| Formula | Symmetry | observed | Theory | Remark | Result |
|---|---|---|---|---|---|
| monoclinic Sr₄Ir₂In₃ | C2/m | - | r²SCAN | - | D(E_F) 0.57 per eV per atom |
| tetragonal FePd₂Zn | P4/mmm | - | r²SCAN | - | magnetic moment at the Fe site 3.34 Bohr magnetons; magnetic moment at the Pd site 0.19 Bohr magnetons |
| triclinic C₃₀H₂₈N₂NiS₄ | P1̄ | - | HSE06 | - | calculated energy gap 3.61 eV |
| monoclinic CsRb₂UO₄ | C2/m | - | r2SCAN+U | - | ΔH_f -2.50 eV/atom |
| AcAg2BS4 | I222 | - | r²SCAN | - | B NQCC (absolute value) 0.229 MHz; highest ν_NQR(B) 0.115 MHz; electric field gradient (EFG) V_zz at sulfur nuclei 8.51 ×10²¹ V/m²; EFG asymmetry (S) 0.73; S NQCC (absolute value) 14.3 MHz; highest ν_NQR(S) 7.74 MHz |
| tetragonal ScZr₂Rh | P4mm | - | r²SCAN | metallic, and in good metals electrons carry most of the heat | B/G 2.43; speed of longitudinal sound waves 4.89 km s⁻¹; S-wave velocity V_S 2.52 km s⁻¹; mean acoustic wave velocity 2.82 km s⁻¹; Debye temperature 307 K; minimum lattice contribution to the thermal conductivity 0.74 W/(m K) |
| rhombohedral Mg₃Ni₈Sn | R3m | - | r²SCAN | - | N(E_F) including spin-orbit coupling 0.91 per eV per atom |
| tetragonal Fe₂CoRh₉ | P4/mmm | - | r²SCAN | - | shortest Co–Rh distance 2.65 Å; shortest Rh–Rh bond length 2.65 Å; shortest Fe–Rh distance 2.67 Å |
| RhPtZn3Sn2 | P63/mmc | - | r²SCAN | - | D(E_F) 0.33 per eV per atom |
| tetragonal BaPdSnGe₂ | I4mm | - | r²SCAN | - | electric field gradient (EFG) V_zz at barium nuclei 0.93 ×10²¹ V/m²; EFG asymmetry (Ba) 0.00; Ba NQCC (absolute value) 5.33 MHz; highest ν_NQR(Ba) 2.66 MHz; electric field gradient (EFG) V_zz at palladium nuclei -0.65 ×10²¹ V/m²; EFG asymmetry (Pd) 0.00 |
| orthorhombic YAgSnTe₃ | Cmcm | - | r2SCAN + SOC | - | SOC-induced valence-band spin splitting 0.00 meV; spin-splitting coefficient α_VB 0.00 eV Å; conduction band spin-splitting energy 0.00 meV; linear spin-splitting coefficient of the conduction band 0.00 eV Å |
| tetragonal Ho₄NiB₁₄ | P4/mnc | - | r²SCAN | - | interband imaginary permittivity ε″ at 0.5 eV 84; interband imaginary permittivity ε″ at 0.75 eV 39; interband imaginary permittivity ε″ at 1 eV 22; interband imaginary permittivity ε″ at 1.25 eV 17; interband imaginary permittivity ε″ at 1.5 eV 17; interband imaginary permittivity ε″ at 2 eV 13 |
| SrIrPtGa2 | P4/nmm | - | r²SCAN | - | electric field gradient (EFG) V_zz at strontium nuclei 1.88 ×10²¹ V/m²; EFG asymmetry (Sr) 0.00; Sr NQCC (absolute value) 13.9 MHz; highest ν_NQR(Sr) 2.31 MHz |
| Sr2Ac3PaN6 | C2/m | - | r²SCAN | - | calculated energy gap 0.84 eV |
| tetragonal Ag₂CuPS₄ | I4̄ | - | GW (G0W0@r2SCAN) | - | Z_VBM 0.73; Z_CBM 0.79 |
| TlIO3 | R3m | TlIO3 (phase not stated): refractive index = 2.04 (at 532 nm, in the basal plane, 298 K), refractive index = 1.87 (at 532 nm, along c, 298 K) | r2SCAN shifted to the HSE06 gap | - | real part of the refractive index at 589 nm with the electric field perpendicular to c 2.24; index of refraction for c-polarized light (589 nm) 2.04 |
| tetragonal Rb₂Yb₂SbAs | P4mm | - | r2SCAN+rVV10 | - | electric field gradient (EFG) V_zz at antimony nuclei 6.95 ×10²¹ V/m²; EFG asymmetry (Sb) 0.00; Sb NQCC (absolute value) 91.2 MHz; highest ν_NQR(Sb) 27.4 MHz; electric field gradient (EFG) V_zz at arsenic nuclei 3.11 ×10²¹ V/m²; EFG asymmetry (As) 0.00 |
| orthorhombic PdAu₆Zn₅ | Cmmm | - | r²SCAN | - | absorption cross section per unit volume of a small sphere in water from 400 to 700 nm 21 μm²/μm³; absorption cross section per unit volume of a small sphere in water from 700 to 1350 nm 1.9 μm²/μm³ |
| triclinic Zn₃In₂O₆ | P1 | - | r²SCAN | - | stiffness matrix element C11 230 GPa; stiffness matrix element C12 144 GPa; stiffness matrix element C13 107 GPa; stiffness matrix element C22 234 GPa; stiffness matrix element C23 107 GPa; stiffness matrix element C33 176 GPa |
| monoclinic TiMo₂C₂ | C2/c | - | r²SCAN | - | Ti 3d orbital occupancy per atom 2.8; mean energy of the filled titanium 3d states measured from the Fermi level -2.93 eV; Mo 4d orbital occupancy per atom 5.0; mean energy of the filled molybdenum 4d states measured from the Fermi level -3.47 eV; C 2p orbital occupancy per atom 3.2; mean energy of the filled carbon 2p states measured from the Fermi level -4.79 eV |
| tetragonal NiAl₁₄ | P4₂/mnm | - | r²SCAN | - | shortest Al–Al bond length 2.52 Å; shortest Ni–Al distance 2.54 Å |
| orthorhombic SrAg₂ZnGa | Imm2 | - | r²SCAN | - | Ga 4p orbital occupancy per atom 3.0; mean energy of the filled gallium 4p states measured from the Fermi level -2.25 eV |
| rhombohedral NaAg₂IrCl₆ | R3̄ | - | r²SCAN | - | electron effective mass m_n* (density of states) 7.7 m0; 300 K effective density of conduction-band states N_C 5.3e+20 per cm³; energy difference between the first and second conduction bands 0.10 eV; hole effective mass m_h* 2.9 m0; hole DOS effective mass 6.4 m0; effective density of states for holes at room temperature 4.1e+20 per cm³ |
| monoclinic Y₃Mg₂Pd₄ | C2/m | - | r²SCAN | - | ε_1 at 633 nm -5.3; optical dielectric constant (imaginary part, 633 nm) 11 |
| C10H22CoN4O16P4 | P-1 | - | HSE06 | - | calculated minimum direct band gap 5.09 eV |
| tetragonal CaTi₄O₉ | P4/n | - | r²SCAN | - | pressure coefficient of the band gap dE_g/dP -88.3 meV/GPa; calculated volumetric deformation potential of the energy gap 2.83 eV; bulk modulus of elasticity 32.0 GPa |
| U2Co2In | P4/mbm | - | r²SCAN | - | average partial charge on uranium by Bader partitioning 1.06 e; average partial charge on cobalt by Bader partitioning -0.90 e; average partial charge on indium by Bader partitioning -0.30 e |
| LaRhN | P42/mmc | - | r²SCAN | - | V/N 18.0 Å³ per atom |
| hexagonal TaNi₆Cu | P6̄m2 | - | r²SCAN | - | reflectance at a wavelength of 450 nm 58 %; reflectance at a wavelength of 550 nm 57 %; reflectance at a wavelength of 633 nm 63 %; reflectance at a wavelength of 650 nm 63 % |
| monoclinic Sr₂Y₄Cu₂Fe₂O₁₃ | C2/c | - | r2SCAN+U | - | effective mass of electrons 2.20 m0 |
| GdRu2SiC | Cmcm | - | r²SCAN | - | modulus of rigidity 84.0 GPa; tensile modulus 220 GPa; negative ratio of transverse to axial strain 0.31; theoretical density 8.78 g/cc; bulk modulus of elasticity 191 GPa; universal anisotropy factor A_U 0.30 |
| monoclinic Rb₃La₂PuSe₆ | C2/m | - | r2SCAN+rVV10 shifted to the HSE06 gap | - | refractive index at 589 nm approximately along c* 2.09; refractive index for 589 nm light polarised parallel to the b-axis 2.23; refractive index at 589 nm for light polarized at 3° to a 2.23 |